Calculated properties

| Formula | Space group | System | Theory | Remark | Result |
|---|---|---|---|---|---|
| V_As close to the interface of Al2O3 and As-terminated GaAs(001) | - | 9.4 Å into the GaAs from interface 1, the upper As-terminated (001) face of GaAs against Al2O3, at a site bonded to 4 Ga | hybrid DFT (HSE06) | one site in one model; this method missed its lab check | isotropic Ga-69 hyperfine coupling constant of the atom with the largest spin density, charge state 0 1896.4 MHz |
| TaB2 | P6/mmm | interstitial Zn | DFT (r2SCAN) | not checked against measurements; the ideal crystal is unstable in this method; it pushes an atom of B off its site | dissolution energy of Zn, referenced to bulk Zn 7.41 eV |
| gaseous Co(CO)2(NO)(thf)⁺ | - | doublet, cation of: dicarbonyl(nitrosyl)(tetrahydrofuran)cobalt | ωB97X-D3(BJ) | - | ZPE correction 3.862 eV |
| the reaction Pt(CH3)2(cod)(g) + 29 H2O2(g) → Pt(s) + 10 CO2(g) + 38 H2O(g) | - | cod: 1,5-cyclooctadiene | optB88-vdW//rev-vdW-DF2 | this method missed its lab check, putting depositions too far uphill | reaction energy from total electronic energies -89.61 eV; reaction free energy at 200 °C with each gas at 1 bar -102.01 eV; reaction free energy at 300 °C with each gas at 1 bar -104.46 eV; reaction free energy at 400 °C with each gas at 1 bar -106.85 eV |
| amorphous HfO2 surface with 6.7 OH groups per nm² | - | band of the Hf-O stretch of OH bonded to two Hf (one mode per cell) at the reacting site before the step O-H* + O-HfCl3* → (O)2HfCl2* + HCl (earlier: HfCl4 binds at O-H and loses Cl as HCl), 1.2 nm² supercell | DFT (PBEsol) | one small patch, and a learned potential made the glass | average interatomic distance in the bonds that stretch 2.098 Å |
| oxidation of the Ge-Si bond in the SiGe cluster model Ge(SiH3)(OH)F-SiH3 by aqueous peracetic acid | - | stepwise oxidation mechanism, 3 additional explicit waters, etchant concentration 1 mol/L | PBE0-D3(BJ)/SMD//B3LYP-D4 | this method missed its lab check; ωB97M-V's barriers for Ge and SiGe are far above those from measured etch rates | ΔG‡ at 25 °C (maximum rise in G from the reactants or any prior minimum) 64.9 kJ mol⁻¹; log₁₀(k_TST/s⁻¹) per bond (25 °C, [etchant] = 1 M) 1.4 |
| 2×1-reconstructed (100) face of silicon with one hydrogen atom chemisorbed on every dimer atom | - | band of the rock of CH3 bonded to O (4 modes per cell) at the reacting site after the step Si-H* + Si(nPr)(OMe)3 → Si-Si(nPr)(OMe)2* + MeOH, 1.2 nm² supercell | r²SCAN+rVV10 | not checked against measurements; the product may have lower forms | infrared intensity I⊥ (per cell, field perpendicular to the surface plane) 1.6 km/mol |
| hexagonal La2O3 | P-3m1 | Hf on La's site next to Sr on La's site, charge -2, on the O site with 4 La at 2.37 to 2.45 Å | DFT (r2SCAN) | - | ⟨q_Bader⟩ over 2 O atoms at 3.1 Å from the defect centre -1.41 e; O Bader charge (one atom, 3.5 Å from the defect center) -1.42 e; La Bader charge (one atom, 3.7 Å from the defect center) 1.94 e; ⟨q_Bader⟩ over 2 O atoms at 3.9 Å from the defect centre -1.42 e; La Bader charge (one atom, 4.1 Å from the defect center) 2.07 e; La Bader charge (one atom, 4.7 Å from the defect center) 2.08 e |
| an O vacancy near the interface of GeO2 on Ge(110) | - | 5.2 Å into the amorphous GeO2 from interface 1, at a site bonded to 2 Ge | hybrid DFT (HSE06) | one site in one model | net spin magnetic moment in charge state +2 0.00 Bohr magnetons; shortest Ge-Ge distance across the vacancy in charge state +2 5.90 Å |
| surface-bound NH3 on the mixed Al/Ru-terminated (110) plane of RuAl | - | 1.01 nm² surface supercell | r²SCAN+rVV10//rev-vdW-DF2 | not checked against measurements; the slab's lower magnetic state isn't used | coverage-averaged adsorption energy at 7.9/nm², per adsorbate, negative when stable -0.62 eV |
| aqueous-phase H2O2/NH3 oxidation of the Si–Si bond in a Si(SiH3)3-SiH3 cluster representing silicon | - | stepwise oxidation mechanism, with 3 additional explicit waters, etchant as a preformed complex at 1 M | ωB97M-V/C-PCM//B3LYP-D4 | this method missed its lab check; the change with temperature is unreliable | log10 of the per-bond transition state theory rate in s⁻¹ at 80 °C with 1 M preformed etchant complex -0.7 |
| an O vacancy near the interface of HfO2 on Ge(001) | - | 0.2 Å into the amorphous HfO2 from interface 2, the lower (001) face of Ge against HfO2, at a site bonded to 2 Ge + 1 Hf, Fermi level at the VBM of Ge, against O2 molecules | hybrid DFT (HSE06) | one site in one model; includes a wider rearrangement of the stack; a lower structure may be missing; not checked against measurements | ΔHf (q = +2) 3.16 eV |
| Si–Si oxidation reaction between the ClO⁻ anion and the SiH2F–SiH3 molecular cluster model of silicon in water | - | stepwise oxidation mechanism, 3 additional explicit waters, etchant concentration 1 mol/L | ωB97M-V/C-PCM//B3LYP-D4 | this method missed its lab check | Gibbs free energy of the reactant complex relative to the separated reactants at 25 °C 33.0 kJ mol⁻¹; Gibbs free energy of the intermediate (adduct) relative to the separated reactants at 25 °C -11.0 kJ mol⁻¹; Gibbs energy of the second transition state relative to the separated reactants (Si-O forms, Si-Si breaks and O-Cl breaks, 25 °C) 20.8 kJ/mol; Gibbs free energy of the product complex relative to the separated reactants at 25 °C -506.5 kJ mol⁻¹ |
| amorphous InGaZnO4 (cooled at 270 K/ps) | - | In atom (neighbours O at 2.05, 2.10, 2.21, 2.25 and 2.26 Å; nearest metal Ga at 3.01 Å; 4.67 Å from the defect) at an O vacancy holding one H (charge 0; as H on metal; the missing O was bonded to 1 In and 3 Zn; nearest metals Zn at 1.9 Å, Zn at 2.1 Å, Zn at 2.3 Å, In at 2.5 Å and Ga at 3.7 Å) | LAK on r²SCAN geometries | a learned potential made the glass; the structure isn't a minimum in HSE06; this form is never the stable one in HSE06 | integrated s spin density within the atom's PAW sphere 0.006 electrons; p component of the local spin magnetization in the PAW sphere 0.005 electrons; d-projected spin population within the atomic PAW sphere 0.004 electrons |
| (Ge, Ce)-codoped t-ZrO2 (P42/nmc) with dopants on 3.12% and 3.12% of cation sites, respectively | - | fully relaxed, single Zr30GeCeO64 SQS | r²SCAN+rVV10 | - | ECN of O 3.2; mean interatomic distance from O to its bonded neighbors 2.135 Å |
| gaseous Cu(NMe2)2 | - | name: bis(dimethylamido)copper | G0W0@ωB97X-D3(BJ)//ωB97X-D3(BJ) | not checked against measurements | binding energy of occupied level 1, counted from the highest, with levels of like energy grouped 7.0 eV; binding energy of occupied level 2, counted from the highest, with levels of like energy grouped 7.5 eV; binding energy of occupied level 3, counted from the highest, with levels of like energy grouped 8.5 eV; binding energy of occupied level 4, counted from the highest, with levels of like energy grouped 8.8 eV; binding energy of occupied level 5, counted from the highest, with levels of like energy grouped 9.0 eV; binding energy of occupied level 6, counted from the highest, with levels of like energy grouped 9.2 eV |